Calculated properties

crystal	case	method	remark	Ni–C distance in the transition state, breaking bond [Å]	transition-state C–H distance for the bond being formed [Å]	magnitude of the TS imaginary frequency with the slab atoms held fixed [cm⁻¹]	net Bader charge of the adsorbate at the transition state [e]	ZPVE correction to the forward barrier height [eV]
reaction Ni(CH₂CHCH₂)₂* + H* → Ni(CH₂CHCH₂)* + CH₃CHCH₂* on Al/Ni-terminated NiAl(110) precovered with 10.7 H per nm²	supercell area of 0.94 nm²	rev-vdW-DF2	the layer rearranges into a higher form than its reference, and a lower one may exist	2.88	1.56	1026	-1.08	-0.07
reaction Ni(CH2CHCH2)2* + H* → Ni(CH2CHCH2)* + CH3CHCH2* on Ni-terminated δ-Ni2Si(100) (axes b < a < c) precovered with 7.6 H per nm²	supercell area of 1.05 nm²	rev-vdW-DF2	the layer rearranges into a higher form than its reference, and a lower one may exist	2.10	1.52	760	-0.29	-0.07